First-principles data

| formula | space group | case | functional | remark | result |
|---|---|---|---|---|---|
| alpha-quartz SiO2 | P3221 | interstitial Ag, charge +2, spin 1/2, about C2 symmetry, nucleus: O with 2 Si at 1.63 to 1.66 Å and 1 Ag at 2.50 Å, 2.5 Å from the atom with the most spin, mean of 2 alike | DD-PBE0 on HSE06 geometries | - | ¹⁷O A_iso -14.5 MHz; uniaxial hyperfine constant b of the oxygen-17 nucleus (A∥ = a + 2b) -3.92 MHz; electric quadrupole interaction constant eQV_zz/h of O-17 -5.11 MHz; N↑ − N↓ in the atom's Voronoi cell 0.018 electrons |
| corundum (Al2O3) | - | V_Al–C_Al, charge 0, spin 1, about C1 symmetry, nucleus: O with 4 Al at 1.85 to 2.07 Å, 2.45 Å from the atom with the most spin | r²SCAN on HSE06 geometries | the ground state is unsure; in a test radical the isotropic part was over 25% off the all-electron value | ¹⁷O A_iso -12.2 MHz; uniaxial hyperfine constant b of the oxygen-17 nucleus (A∥ = a + 2b) -12.6 MHz |
| ordered Hf0.5Zr0.5O2 | Pc, monoclinic | Al_Hf, polar orthorhombic phase, Hf and Zr in alternate (001) planes, charge +1, spin 1, about C1 symmetry, nucleus: O with 2 Zr at 2.04 to 2.16 Å and 1 Hf at 2.05 Å, 2.72 Å from the atom with the most spin | DD-PBE0 on HSE06 geometries | a lower, rearranged state exists | ¹⁷O A_iso -6.09 MHz; uniaxial hyperfine constant b of the oxygen-17 nucleus (A∥ = a + 2b) -3.93 MHz; electric quadrupole interaction constant eQV_zz/h of O-17 -1.52 MHz; N↑ − N↓ in the atom's Voronoi cell 0.044 electrons |
| baddeleyite-type HfO2 | - | C_O, charge +1, spin 1/2, on the O site with 3 Hf at a mean 2.08 Å, about C1 symmetry, nucleus: O with 3 Hf at 2.05 to 2.13 Å, 2.72 Å from the atom with the most spin | HSE | - | ¹⁷O A_iso -8.25 MHz; uniaxial hyperfine constant b of the oxygen-17 nucleus (A∥ = a + 2b) -4.09 MHz; N↑ − N↓ in the atom's Voronoi cell 0.031 electrons; integrated s spin density inside the atomic PAW sphere 0.001 electrons; integrated p spin density inside the atomic PAW sphere 0.019 electrons |
| B4 ZnO | - | V_Zn–In_Zn, charge +1, spin 1, about Cs symmetry, nucleus: O with 4 Zn at 1.95 to 1.98 Å, 3.01 Å from the atom with the most spin, mean of 2 alike | PBEsol on HSE06 geometries | - | ¹⁷O A_iso -0.95 MHz; uniaxial hyperfine constant b of the oxygen-17 nucleus (A∥ = a + 2b) -3.72 MHz; electric quadrupole interaction constant eQV_zz/h of O-17 -0.51 MHz; N↑ − N↓ in the atom's Voronoi cell 0.048 electrons |
| alpha-quartz GeO2 | P3121, trigonal | V_O, charge +1, spin 1/2, about C1 symmetry, nucleus: O with 2 Ge at 1.74 Å, 4.43 Å from the atom with the most spin | r²SCAN on HSE06 geometries | this charge is never the stable one; in a test radical the isotropic part was over 25% off the all-electron value | ¹⁷O A_iso -9.53 MHz; uniaxial hyperfine constant b of the oxygen-17 nucleus (A∥ = a + 2b) -1.16 MHz |
| c-In2O3 | - | V_In, charge +1, spin 1, on the In site with 6 O at a mean 2.19 Å, about C1 symmetry, nucleus: O with 3 In at 2.07 to 2.13 Å, 2.98 Å from the atom with the most spin | HSE | a lower, rearranged state exists; the state is in doubt | ¹⁷O A_iso -2.96 MHz; uniaxial hyperfine constant b of the oxygen-17 nucleus (A∥ = a + 2b) -2.69 MHz; electric quadrupole interaction constant eQV_zz/h of O-17 5.57 MHz; η_Q 0.29; N↑ − N↓ in the atom's Voronoi cell 0.034 electrons; integrated s spin density inside the atomic PAW sphere 0.001 electrons |
| hafnon (HfSiO4) | - | V_O–V_O, charge -1, spin 1/2, about C1 symmetry, nucleus: O with 1 Si at 1.62 Å and 2 Hf at 2.23 to 2.27 Å, 2.27 Å from the atom with the most spin | r²SCAN on HSE06 geometries | this charge is never the stable one; in a test radical the isotropic part was over 25% off the all-electron value | ¹⁷O A_iso -20.6 MHz; uniaxial hyperfine constant b of the oxygen-17 nucleus (A∥ = a + 2b) -1.65 MHz |
| indium gallium zinc oxide InGaZnO4 | P2/m, monoclinic | V_In–N_O, Ga and Zn ordered in rows, charge 0, spin 1, on the In site with 6 O at a mean 2.19 Å and the O site with 1 Ga and 3 In at a mean 2.15 Å, about C1 symmetry, nucleus: O with 2 Ga at 1.87 to 2.19 Å and 2 Zn at 1.95 to 1.97 Å, 3.06 Å from the atom with the most spin | DD-PBE0 on HSE06 geometries | - | ¹⁷O A_iso -5.76 MHz; uniaxial hyperfine constant b of the oxygen-17 nucleus (A∥ = a + 2b) -1.75 MHz; N↑ − N↓ in the atom's Voronoi cell 0.020 electrons |
| monoclinic ZrO2 | P21/c | Fe on Zr's site, charge 0, spin 2, about C1 symmetry, nucleus: O with 1 Fe at 1.82 Å and 2 Zr at 2.15 to 2.20 Å, 1.82 Å from the atom with the most spin | DD-PBE0 on HSE06 geometries | the ground state is unsure | ¹⁷O A_iso -5.93 MHz; uniaxial hyperfine constant b of the oxygen-17 nucleus (A∥ = a + 2b) 4.09 MHz; electric quadrupole interaction constant eQV_zz/h of O-17 -5.58 MHz; N↑ − N↓ in the atom's Voronoi cell 0.082 electrons |
| anatase (TiO2) | - | H_i–N_O, charge +1, spin 1/2, about Cs symmetry, nucleus: O with 3 Ti at 1.93 to 1.98 Å, 3.09 Å from the atom with the most spin | PBEsol on HSE06 geometries | this charge is never the stable one | ¹⁷O A_iso -0.94 MHz; uniaxial hyperfine constant b of the oxygen-17 nucleus (A∥ = a + 2b) -1.79 MHz; electric quadrupole interaction constant eQV_zz/h of O-17 0.58 MHz; N↑ − N↓ in the atom's Voronoi cell 0.010 electrons |
| β-Ga2O3 | C2/m, monoclinic | Mn_Ga, charge +1, spin 3/2, on the Ga site with 6 O at a mean 2.00 Å, about Cs symmetry, nucleus: O with 2 Ga at 1.87 Å and 1 Mn at 1.89 Å, 1.89 Å from the atom with the most spin | HSE | - | ¹⁷O A_iso 1.29 MHz; uniaxial hyperfine constant b of the oxygen-17 nucleus (A∥ = a + 2b) 2.77 MHz; electric quadrupole interaction constant eQV_zz/h of O-17 7.00 MHz; η_Q 0.40; N↑ − N↓ in the atom's Voronoi cell 0.021 electrons; integrated s spin density inside the atomic PAW sphere -0.001 electrons |